According to HSE06 on r²SCAN geometries, an O atom (bonded to 1 In and 2 Ga at 1.83 to 2.49 Å) in amorphous indium-gallium oxide (3:1 In:Ga) (sample 7, generated by quenching, no defect introduced) (remark: such values missed their lab check; a learned potential made the glass) has an electric quadrupole coupling constant C_Q of the O-17 nucleus of 5.73 MHz.
At the r²SCAN ΔSCF on r²SCAN+rVV10 geometries level, a C atom (bonded to 2 H, C and Al, and to Ga of the surface) of intact adsorbed AlEt3 on bare GaAs (110) substrate (surface coverage 0.74 nm⁻²) (remark: its lab check passed, but had no case like this; partly dissociated, with a bond stretched by over 18%) shows a C 1s binding energy (referenced to the vacuum level of the adsorbate-free surface, calibrated to one measured line) of 289.08 eV.
According to HSE06, substitutional carbon on the oxygen site neighboring substitutional yttrium on the hafnium site in polar orthorhombic HfO2 in Pca21, no. 29 (charge 0, spin 1/2, on the O site with 4 Hf at a mean 2.18 Å, about C1 symmetry, nucleus: C with 1 O at 1.44 Å, 3 Hf at 2.21 to 2.38 Å and 1 Y at 2.59 Å, part of the defect and with the most spin) (remark: the electron may be partly the host's own) has an isotropic HFCC for ¹³C of 59.8 MHz, an axial component b of the carbon-13 hyperfine tensor (A∥ = a + 2b) of 64.5 MHz, a net unpaired spin inside the atomic Voronoi polyhedron of 0.662 electrons, an integrated s spin density inside the atomic PAW sphere of 0.020 electrons and a p-orbital spin population in the atom's PAW sphere of 0.346 electrons.
At the r²SCAN on HSE06 geometries level, vanadium (V, which isn't a vacancy) on Zr's site in monoclinic ZrO2 in P21/c (charge 0, spin 1/2, about C1 symmetry, nucleus: Zr with 7 O at 2.07 to 2.28 Å, 3.31 Å from the atom with the most spin) (remark: not checked against measurements) shows a ⁹¹Zr nuclear quadrupole coupling constant (NQCC) of -29.2 MHz.
At the ωB97M-V//r²SCAN+rVV10 level, NH2 adsorbed on bare tetragonal SrTiO3(001), TiO2-ended (coverage 0.83 per nm², intact) (remark: not checked against measurements; the real surface's reconstruction is left out) shows an E_slab+ads − E_slab − E_ads,free of -1.08 eV.
According to r2SCAN, oxygen vacancy with incorporated hydrogen near the interface between amorphous ZrO2 and the amorphous Al2O3 beneath it (0.9 Å deep in a-Al2O3, measured from interface 1) (remark: one site in one model; includes a wider rearrangement of the stack; a lower structure may be missing; the passivant doesn't stay bonded at the defect; a nearby site is lower; a lower state of another sort isn't counted; its depth differs with its charge; not checked against measurements) has a binding energy versus interstitial H 4.7 Å into amorphous Al2O3, positive if bound, p-type limit with EF at the a-ZrO2 VBM of -0.23 eV and a H binding energy relative to interstitial H 4.7 Å into a-Al2O3, positive if bound, EF at midgap of a-ZrO2 of -0.23 eV.
At the r²SCAN+rVV10 level, the reaction AlMe2(OiPr) → AlMe(OiPr)* + Me* (dissociative adsorption) on non-crystalline InGaZnO4 with an adsorbate-free surface (cell area 1.16 nm²) (remark: one patch of a glass that a learned potential made; charges from the smooth valence density) shows a net charge on the reacting Zn atom from Bader analysis of the transition state of 1.19 e, a net charge on the reacting O atom from Bader analysis of the transition state of -1.43 e, a net charge on the reacting Al atom from Bader analysis of the transition state of 2.37 e and a net charge on the reacting C atom from Bader analysis of the transition state of -0.66 e.
According to r²SCAN on HSE06 geometries, substitutional aluminum on the silicon site neighboring substitutional boron on the silicon site in beta-Si3N4 (charge -1, spin 1/2, about Cs symmetry, nucleus: B with 4 N at 1.59 to 1.63 Å, part of the defect, 1.63 Å from the atom with the most spin) (remark: in a test radical the isotropic part was over 25% off the all-electron value) has an isotropic ¹¹B hyperfine coupling constant of -20.8 MHz and an axial part b of the boron-11 hyperfine tensor (where A∥ = a + 2b) of 1.90 MHz.
According to r2SCAN, Ni interstitial in a-Ta3N5 (net charge 0, mean of per-cell minimum-energy sites) (remark: a learned potential made the glass; charge or spin leaves the guest in some cells; an electronic state is unsure) has a QB(Ni) of 0.57 e and a M_tot of 0.0 μ_B.
According to LDA on r²SCAN+rVV10 geometries, an orthorhombic (Pca2_1) Hf0.5Zr0.5O2(001) ferroelectric capacitor with Mo(110) electrodes at zero bias (8 cation planes thick, ordered alloy, bcc Mo strained to fit the film, abrupt single-domain model, polarization counted from cubic fluorite, with Sc in place of all the outermost cations and 1/2 O removed for each outermost cation at its top interface) (remark: not checked against measurements) has an up-minus-down polarization difference in n-type SBH, averaged over both electrodes of -0.79 eV and a Eup − E_down per unit area of -0.64 J m⁻².
At the harmonic transition-state theory on optB88-vdW//rev-vdW-DF2 level, SiBr3N(CH3)2* → SiBr2N(CH3)2* + Br* on the Sc/Si-terminated ScSi(010) surface (lattice constants c < a < b) (remark: the same calculation in rev-vdW-DF2 missed its lab check on barriers; it probably has a faster way to split; no saddle, as the path falls straight to the products; a reactant or product has no intact minimum; further bonds break past the saddle) shows a log10 of the backward rate constant in site⁻¹ s⁻¹ at 300 °C and unit coverages of -9.8.
At the HSE06 on r²SCAN geometries level, a Ga atom (bonded to 4 O; 3.87 Å from the defect) at interstitial H (charge -1; as a hydroxyl; nearest metals Zn at 2.4 Å, Zn at 2.5 Å, Ga at 2.6 Å, Ga at 2.7 Å and Zn at 2.7 Å) in amorphous gallium-zinc oxide (1:1 Ga:Zn) (remark: such values missed their lab check; a learned potential made the glass; metals trap two of the electrons; includes a lasting rearrangement of the glass) shows a ⁷¹Ga QCC (C_Q) of 21.4 MHz.
According to rev-vdW-DF2, the band of the O-H stretch of OH bonded to Si (the lower in wavenumber of 2 such; one mode per cell) at the reacting site after the step Y-O-H* + HfCl4 → Y-O-HfCl3* + HCl (earlier: YCp3 binds at O-H and loses Cp as CpH, then H2O replaces the grafted group's Cp with OH, releasing CpH (twice)) on hydroxylated (101) face of α-cristobalite SiO2 with 4.9 OH nm⁻² present as single silanols (1.6 nm² surface cell) (remark: one OH had gained or lost an atom beforehand, which the equation doesn't show; the product may have lower forms) has a ⟨d⟩ of the stretching bonds of 0.976 angstrom.
At the transition-state theory on r²SCAN+rVV10 level, one Ar atom in amorphous AlN (at one cell's bottleneck, in a ring of 6 Al and 6 N atoms, centred 1.68 Å from the nearest atom of the undisturbed glass, closest contact Ar to N 2.36 Å) (remark: not checked against measurements; a learned potential made the glass; bonds of the glass change; a lower path may be missing; uncertain by an order of magnitude or more; a real film may be far more permeable) shows a log10 P at 25 °C for that cell (dilute-gas permeability P in mol/(m·s·Pa)) of -141.2, a log10 P at 200 °C for that cell (dilute-gas permeability P in mol/(m·s·Pa)) of -94.4 and a log10 P at 400 °C for that cell (dilute-gas permeability P in mol/(m·s·Pa)) of -70.6.
At the PBEsol level, polar o-HfO2 with 6.25% of the cations replaced by Mg and 3.12% of the O sites left vacant as compensation (biaxially strained (0%) (111) film, single Hf30Mg2O62 SQS, coherent polarization reversal through the tetragonal structure) (remark: not checked against measurements; the tetragonal structure is distorted) shows an activation barrier for ferroelectric switching of 44.4 meV per formula unit, an E_reversed − E_initial (dopants fixed in place) of 2.7 meV per formula unit and a spontaneous polarization Ps (half the switched charge along c) of 46.9 μC/cm2.
At the HISS level, Ga on Sb's site in zinc-blende GaSb in F-43m (net spin 0 μB at charge 0 and 1 μB at charge -1) (remark: the spin is unsure; from an extrapolated curve; such values missed their lab check) shows a structural relaxation energy of the q = 0 state from the atomic positions of the q = -1 state of 0.25 eV and a dimensionless Huang–Rhys coupling constant S for the defect relaxing in charge state 0 from its charge -1 geometry of 26.
According to rev-vdW-DF2, the reaction NiCp(NO)* → Ni(cyclo[CCHCHCHCH])(NO)* + H* on Si-terminated NiSi2(111) precovered with 5.2 I per nm² (1.15 nm² cell) (remark: this method missed its lab check on clean surfaces' barriers; it binds differently on the clean surface) has a ΔΔE_TS (covered − clean, each vs. gas phase) of 0.85 eV.
At the r²SCAN+rVV10 level, few-layer WS2 (N = 6) with AbA BcB AbA CaC BcB CaC stacking (bottom-up stacking notation, uppercase anions) (remark: not checked against measurements) shows a share of the VBM partial charge density in layer 6 from the bottom of 0.00 %, a CB edge position (0.53 of the way from the zone centre to K) vs. top vacuum level of -4.065 eV, a fraction of the CBM state localized on layer 1 from the bottom of 1 %, a fraction of the CBM state localized on layer 2 from the bottom of 3 %, a fraction of the CBM state localized on layer 3 from the bottom of 12 % and a fraction of the CBM state localized on layer 4 from the bottom of 30 %.
At the scalar-relativistic r²SCAN level, a neutral Re atom interacting with a neutral Os atom in vacuum (lowest electronic state found, unrestricted calculation) shows a spin-squared expectation value ⟨S²⟩ at 0.45 Å of 3.76, a spin-squared expectation value ⟨S²⟩ at 0.5 Å of 0.76, a spin-squared expectation value ⟨S²⟩ at 0.6 Å of 0.75, a spin-squared expectation value ⟨S²⟩ at 0.7 Å of 3.76, a spin-squared expectation value ⟨S²⟩ at 0.8 Å of 3.76 and a spin-squared expectation value ⟨S²⟩ at 0.9 Å of 3.76.
At the r²SCAN+rVV10 level, the surface obtained from hydroxylated MgO(111) (13.1 bridging OH per nm²) by 9.8 OH-to-F substitutions per nm² (0.92 nm² supercell) shows a ΔV_vac relative to the unmodified surface, referenced to the bulk-like potential in the slab interior of 2.97 eV.
At the HISS + one-dimensional multiphonon theory with HSE06 coupling level, substitutional nitrogen on the oxygen site in theta-Al2O3 in C2/m, no. 12 (O site surrounded by 3 Al atoms averaging 1.79 Å away, m_tot(q = +1) = 0 μB, m_tot(q = 0) = 1 μB) (remark: a lower electronic state was found; from an extrapolated curve; such values missed their lab check badly, and real capture can be far faster) shows a σn (direct multiphonon, 300 K, q = +1) of 1.2e-14 cm².
At the r2SCAN level, a Zn atom (bonded to 4 O; 2.53 Å from the defect) at two interstitial H from a split H2 (charge 0; as one H on metal and a hydroxyl; the metals nearest to either H are In at 1.9 Å, Zn at 2.4 Å, Zn at 2.4 Å, Zn at 2.5 Å and Zn at 2.5 Å) in amorphous phase of In-Ga-Zn-O with 2:1:2 cation stoichiometry (remark: not checked against measurements; a learned potential made the glass; with the core hole its sign may differ) shows an initial-state chemical shift of the Zn 1s binding energy from its mean in the defect-free film of -0.03 eV and a Zn 1s BE shift (initial state only, same atom, defective minus pristine) of -0.04 eV.
According to harmonic transition-state theory on rev-vdW-DF2, the reaction Ru(CH2CHCHCH2)(PhEt)* → Ru(CH2CHCHCH2)* + PhEt* on Ru(0001) precovered with 7.5 CO per nm² (1.59 nm² cell, PhEt: ethylbenzene) (remark: this method missed its lab check on clean surfaces' barriers; an adsorbate's ring lies on the surface, and has nearly left its metal; an adsorbed state may be short-lived; may be too fast, as any rise to the separated fragments isn't counted) has a log10(k1/s⁻¹), forward step, T = 200 °C of 9.5, a log10(k1/s⁻¹), forward step, T = 300 °C of 10.2 and a log10(k1/s⁻¹), forward step, T = 400 °C of 10.7.
At the r²SCAN on r²SCAN+rVV10 geometries level, a surface O atom (bonded to 3 In, and to Ti of the adsorbate; 0.5 Å below the adsorbate-free surface's top heavy atom; O-In 2.19 to 2.23 Å, O-adsorbate Ti 2.12 Å) beside reacted TiCl4 (split into Cl3Ti (on In and O) and Cl (on In)) on pristine bixbyite-type In2O3(111) (surface coverage 0.56 nm⁻²) (remark: other products may be lower) shows a Q_Bader of O (ground state) of -1.27 e and a Bader charge of O with the core hole (hole charge included) of -0.82 e.